ScAl (Pm-3m), dissolved Sn, rich limits set by the pure elements or spontaneous vacancies, ignoring other compounds
functional: RPBE on r²SCAN geometries
remark: the same calculation in r2SCAN missed its lab check; this route is in doubt
equilibrium activation energy of diffusion by Al vacancies, from its most stable site (Sc-rich): 2.58 eV
equilibrium activation energy of diffusion by Al vacancies, from its most stable site (Al-rich): 3.45 eV

TiAl₃ (No. 139), K solute, rich limits from the elemental reference phases or the onset of spontaneous vacancy formation, neglecting secondary compound phases
functional: optB86b-vdW on r²SCAN geometries
remark: the same calculation in r2SCAN missed its lab check
equilibrium activation energy of diffusion by Al vacancies, from its most stable site (Ti-rich): 2.61 eV
equilibrium activation energy of diffusion by Al vacancies, from its most stable site (Al-rich): 4.42 eV